Simulation summary

| crystal | symmetry | method | remark | top zone-centre optical mode [cm-1] |
|---|---|---|---|---|
| Cu$_{2}$Sc$_{2}$SO$_{3}$ | Cm, #8 | SevenNet-0 (machine-learned potential) | without LO-TO splitting | 588 |